a bilayer of H-MoSeTe (Se-Mo-Te from the bottom) on H-MoSeTe (Te-Mo-Se from the bottom) in AbA AcA stacking, sites lettered from the bottom, anions in capitals; rev-vdW-DF2 (remark: not checked against measurements; sensitive to the choice of valence shells); relative energy with respect to AbA BaB stacking: 82.21 meV per unit cell; interlayer gap Δz between the interfacial atomic planes: 3.724 Å
bilayer of H-WSTe (S-W-Te from the bottom) in AbA AcA stacking, sites lettered from the bottom, anions in capitals; HSE06-D3(BJ) on r2SCAN+rVV10 geometries (remark: not checked against measurements; sensitive to the layer spacing, which this method didn't relax); relative energy with respect to AbA BaB stacking: 150.64 meV per unit cell